At the DFT-PBEsol level, InScAlN3 (P3m1) shows a hole conductivity effective mass (directional harmonic mean) of 0.684 m₀.

At the PET-OMAD-S (machine-learned potential) level, Pb₂HfNbO₆ (P4/mmm) (+2.4% equibiaxial strain in (110)) shows a volume per atom of 14 Å3/atom.